Computed values

Within r²SCAN+rVV10, CdBi6Te4 (space group R-3m, rhombohedral) is found to have a ΔH_f of -0.2 eV atom⁻¹. HgZn2Se3 (space group Imm2) was studied in r2SCAN, where its volume per atom equals 25 Å^3/atom. BiNbO4 (space group C2/c) was studied in r²SCAN+rVV10, where its orientation-averaged dn/dp equals 5.12 10⁻³ per GPa, its maximum stress-optic coefficient equals 11.2 per TPa, its maximum acousto-optical figure of merit n⁶p²/(ρv³) for longitudinal sound waves equals 6.75 10⁻¹⁵ s³/kg and its maximum n⁷p²/(ρv) for Brillouin scattering equals 426.9 10⁻⁹ m² s/kg. Within Boltzmann equation in r²SCAN+rVV10, GaInAg2Te4 (space group I-42m, tetragonal) (temperature: 300) is found to have an isotropically averaged lattice contribution to the thermal conductivity at 300 K (vdW-corrected r2SCAN) of 1.45 W/m·K, a worst-direction phonon thermal conductivity k_ph at 300 K (Boltzmann transport, r2SCAN) of 1.11 W/m·K, a max-to-min anisotropy ratio of the phonon thermal conductivity at 300 K from r²SCAN BTE calculations of 1.45, a mean phonon Γ/ω at 300 K (r2SCAN BTE) of 4.51 % and a relative coherence contribution to the lattice thermal conductivity at 300 K (BTE, r2SCAN) of 7.19 %. Within HSE06, Sn2InAuZn2Te8 (space group P-4, tetragonal) is found to have a theoretical energy gap of 0.9 eV. In experiments on Ga2O3 (C2/m), the thermal conductivity is 0.2 W/(cm K) (β). Within r2SCAN, beta-Ga2O3 (space group C2/m) (temperature: 300) is found to have a lattice thermal conductivity along the most conductive direction at 300 K (BTE, r2SCAN) of 22.61 W/m·K, a Tr(κ_L)/3 of the isotopically pure material at 300 K (BTE, r2SCAN functional) of 17.94 W/m·K, a four-phonon (4ph) share of scattering among the phonons responsible for heat transport at 300 K from the Peierls–Boltzmann equation in r2SCAN of 5.0 %, a phonon mean free path at 50% cumulative lattice thermal conductivity at 300 K (BTE, r2SCAN) of 76.3 nm, a lattice thermal conductivity along the a axis at 300 K from the Boltzmann transport equation with r2SCAN of 13.31 W/m·K and a component of the lattice thermal conductivity tensor along b at 300 K (DFT-r2SCAN, BTE) of 22.61 W/m·K. Within r2SCAN, Al4GaP5 (space group R3m, rhombohedral) is found to have a clamped-ion permittivity ε_∞ computed with the r2SCAN functional of 7.76. YSr2O3 (space group Immm, orthorhombic) was studied in r²SCAN+rVV10, where its shear modulus μ equals 74 GPa and its Young's modulus equals 182 GPa.